compound; system; functional; remark; ³¹P Fermi contact hyperfine constant [MHz]; ³¹P dipolar HFC A_dip (A∥ = A_iso + 2A_dip) [MHz]
zincblende InP; substitutional O impurity at the P site paired with a substitutional O impurity at the P site (O_P–O_P), charge +1, spin 1/2, about Cs symmetry, nucleus: P with 4 In at 2.55 to 2.62 Å, 2.62 Å from the atom with the most spin, mean of 2 alike; DFT-HSE06; "this charge is never the stable one; the isotropic part lacks core polarization"; 165; 37.2
zincblende GaP; substitutional Li impurity at the Ga site (Li_Ga), charge -1, spin 1/2, about C3v symmetry, nucleus: P with 3 Ga at 2.34 Å and 1 Li at 2.54 Å, with the most spin; r²SCAN on HSE06 geometries; the isotropic part lacks core polarization; 168; 124